Calculated properties

amorphous Al2O3 (7.2 F nm⁻²), reaction Al(PMe3)* + PMe3(g) → Al(PMe3)2* at a top Al atom (originally bonded to 2 O and 2 F), 1.11 nm² cell by r2SCAN+rVV10 (remark: not checked against measurements; a state may be metastable; crowded by its periodic images; one patch of a glass that a learned potential made; the surface is metastable, as it has a lower form) -> reaction energy of the ligand's uptake -0.23 eV
α-AlF3(11-20), reaction Al(acac)2* + F* + Sn(acac)2(g) → Al(acac)3* + SnF(acac)(g) at a top Al atom (originally bonded to 5 F), 1.39 nm² cell by HSE06-D3(BJ)//r2SCAN+rVV10 (remark: not checked against measurements; a state may be metastable) -> reaction energy of the ligand's uptake 0.27 eV
chlorine-terminated m-HfO2(-111) with a Cl surface density of 9.2 nm⁻², reaction Hf(NMe2)* + Cl* + HNMe2(g) → Hf(NMe2)2* + HCl(g) at a top Hf atom (originally bonded to 4 O and 3 Cl), 1.31 nm² cell by RPBE//r2SCAN+rVV10 (remark: not checked against measurements; includes the strain of a crowded layer; may include a rearrangement of the surface) -> reaction energy of the ligand's uptake 1.30 eV
β-ZrF4(100), reaction Zr(HCOO)2* + F* + HCOOH(g) → Zr(HCOO)3* + HF(g) at a top Zr atom (originally bonded to 6 F), 1.54 nm² cell by rev-vdW-DF2//r2SCAN+rVV10 (remark: not checked against measurements) -> reaction energy of the ligand's uptake -0.26 eV
wurtzite-type ZnO(10-10), clean surface, reaction ZnCl2(NMe3)* + NMe3(g) → ZnCl2(NMe3)2* at a top Zn atom (originally bonded to 3 O), 1.34 nm² cell by RPBE//r2SCAN+rVV10 (remark: not checked against measurements; a state may be metastable) -> reaction energy of the ligand's uptake 0.46 eV
m-HfO2(-111) fluorinated to 18.3 F per nm², reaction HfH* + F* + H2(g) → HfH2* + HF(g) at a top Hf atom (originally bonded to already come out onto the surface, 6.3 Å from its site, and has 6 F), in a rebuilt form of the surface, 1.31 nm² cell by r2SCAN+rVV10 (remark: not checked against measurements; the surface has many rebuilt forms, and lower ones may exist; the surface is metastable, as it has a lower form) -> reaction energy of the ligand's uptake 2.20 eV